MnAl2Te4 [I-4, no. 82] / r2SCAN+rVV10 / root-mean-square displacement of Mn along one axis at 0 K: 0.052 Å / root-mean-square displacement of Al along one axis at 0 K: 0.055 Å / root-mean-square displacement of Te along one axis at 0 K: 0.042 Å
Cs2TiOF4 [Cmcm] / DFT-r2SCAN / root-mean-square displacement of Cs along one axis at 0 K: 0.049 Å / root-mean-square displacement of Ti along one axis at 0 K: 0.048 Å / root-mean-square displacement of O along one axis at 0 K: 0.079 Å / root-mean-square displacement of F along one axis at 0 K: 0.083 Å
YNiSi3 [Cmmm, no. 65] / DFT-r2SCAN / root-mean-square displacement of Y along one axis at 0 K: 0.036 Å / root-mean-square displacement of Ni along one axis at 0 K: 0.039 Å / root-mean-square displacement of Si along one axis at 0 K: 0.050 Å
beta-manganese monoboride / DFT-r2SCAN / root-mean-square displacement of Mn along one axis at 0 K: 0.034 Å / root-mean-square displacement of B along one axis at 0 K: 0.053 Å
Ta3Sn [Pm-3n, no. 223] / DFT-r2SCAN / root-mean-square displacement of Ta along one axis at 0 K: 0.031 Å / root-mean-square displacement of Sn along one axis at 0 K: 0.033 Å
SrInAs [Pnma, no. 62] / r2SCAN+rVV10 / root-mean-square displacement of Sr along one axis at 0 K: 0.047 Å / root-mean-square displacement of In along one axis at 0 K: 0.042 Å / root-mean-square displacement of As along one axis at 0 K: 0.047 Å
Na3Ca3AlSb4 [P6_3mc, no. 186] / r2SCAN+rVV10 / root-mean-square displacement of Na along one axis at 0 K: 0.080 Å / root-mean-square displacement of Ca along one axis at 0 K: 0.058 Å / root-mean-square displacement of Al along one axis at 0 K: 0.055 Å / root-mean-square displacement of Sb along one axis at 0 K: 0.042 Å
Cd2OSe [I-42d, no. 122] / DFT-r2SCAN / root-mean-square displacement of Cd along one axis at 0 K: 0.045 Å / root-mean-square displacement of O along one axis at 0 K: 0.058 Å / root-mean-square displacement of Se along one axis at 0 K: 0.046 Å
Be2PN3 [Cmc21] / DFT-r2SCAN / root-mean-square displacement of Be along one axis at 0 K: 0.057 Å / root-mean-square displacement of P along one axis at 0 K: 0.035 Å / root-mean-square displacement of N along one axis at 0 K: 0.046 Å
3R-CuRhO2 / DFT-r2SCAN / root-mean-square displacement of Cu along one axis at 0 K: 0.049 Å / root-mean-square displacement of Rh along one axis at 0 K: 0.029 Å / root-mean-square displacement of O along one axis at 0 K: 0.049 Å
BiMgMnO6 [P-1, no. 2] / DFT-r2SCAN / root-mean-square displacement of Bi along one axis at 0 K: 0.030 Å / root-mean-square displacement of Mg along one axis at 0 K: 0.055 Å / root-mean-square displacement of Mn along one axis at 0 K: 0.037 Å / root-mean-square displacement of O along one axis at 0 K: 0.056 Å
Ba2NiTe4O10Cl2 [P-1] / r2SCAN+U / root-mean-square displacement of Ba along one axis at 0 K: 0.040 Å / root-mean-square displacement of Ni along one axis at 0 K: 0.044 Å / root-mean-square displacement of Te along one axis at 0 K: 0.037 Å / root-mean-square displacement of Cl along one axis at 0 K: 0.062 Å / root-mean-square displacement of O along one axis at 0 K: 0.063 Å